Calculated properties

Q: What does r2SCAN+D3(BJ) give for a phosphorus dopant on a sulfur site (PS) in ordered AlSe$_{0.5}$S$_{0.5}$ (P-6m2, hexagonal) (substitution level 1/8) (remark: doubtful)?
A: The net spin moment of the cell is 1 μB.

Q: What does GFN1-xTB (tight binding) give for neutral niobium on the molybdenum site (NbMo) (site 2 of 3) in Mo$_{3}$NbS$_{8}$ (Pmm2, orthorhombic) (supercell of 24 atoms) (remark: doubtful: it relaxed to a cell whose proportions differ from the given one's by over 8%)?
A: The density of states within about 0.4 eV of the Fermi level is 0.514 states/eV per atom.